Calculated properties

- otherwise H-covered Si(001)-2×1, band of the Si-H stretch of SiH bonded to Ge and two Si (one mode per cell) at the reacting site after the step Si2H6(g) → Si2H5* + H* (at the two atoms of one dimer (bare Si and bare Ge)), 2.4 nm² cell: r2SCAN+rVV10 (remark: the product may have lower forms) harmonic vibrational frequency 2156 cm-1, anharmonicity-corrected wavenumber (Morse model) 2076 cm-1, harmonic wavenumber with deuterium substituted for hydrogen 1551 cm-1
- amorphous SiO2 slab bearing 4.1 OH per square nanometer of surface, band of the bend of OH bonded to Si (the highest in wavenumber of 3 such; one mode per cell) at the reacting site before the step O-H* + SiMe3Cl → O-SiMe3* + HCl, 1.5 nm² surface cell: GGA-PBEsol (remark: such values missed their lab check in r2SCAN+rVV10; one small patch, and a learned potential made the glass) harmonic vibrational frequency 1120 cm-1
- hydroxylated monoclinic HfO2(001), with 7.6 bridging OH per nm², band of the bend of OH bonded to two Hf (the highest in wavenumber of 3 such; 3 modes per cell) at the reacting site before the step O-H* + HfCl4 → O-HfCl3* + HCl, 1.1 nm² cell: r2SCAN+rVV10 (remark: such values missed their lab check in r2SCAN+rVV10) intensity-weighted band centre (harmonic) 1107 cm-1, harmonic wavenumber with deuterium substituted for hydrogen 802 cm-1
- β-Si3N4 [P63/m], Al on Si's site next to C on Si's site, charge -1, Cs symmetry, local vibrational mode: the highest of 2, in a phonon gap: r²SCAN (remark: its lab check passed, but had no case like this) harmonic frequency 804 cm-1, harmonic wavenumber ν̃ with the defect's carbon-12 atom replaced by carbon-13 798 cm-1